Simulation summary

Ru_Ga in AlGa3P4 (P-43m) (ordered alloy, chemical potentials referenced to the elemental phases) was studied in DFT-HSE06 (remark: a hybrid suits this metal reservoir poorly; not checked against measurements), where its energy of defect formation with the Fermi level at the gap centre equals 1.83 eV, its favored charge state for the Fermi level at the gap center equals 0.00 e, its E_f(q = +1, EF = E_VBM) equals 0.98 eV, its E_f(q = 0, EF = E_VBM) equals 1.83 eV, its E_f(q = -1, EF = E_VBM) equals 3.30 eV and its E_f(q = -2, EF = E_VBM) equals 5.31 eV.